Calculated properties

rhombohedral silver metaniobate (R3c) by PBEsol => directional harmonic mean hole mass ⟨1/m_h*⟩⁻¹ 1.668 m0
MgZn4O5 (Cm), -1% biaxial strain in the (100) plane by AM05 => directional harmonic mean hole mass ⟨1/m_h*⟩⁻¹ 0.557 m0
GeP, sheet, -0.5% biaxial strain in its plane by GLLB-SC => directional harmonic mean hole mass ⟨1/m_h*⟩⁻¹ 0.452 m0
orthorhombic Li2FeO3 (Cmc2_1) by PBEsol (remark: doubtful: the gap is so narrow that the bands may be inverted) => directional harmonic mean hole mass ⟨1/m_h*⟩⁻¹ 4.083 m0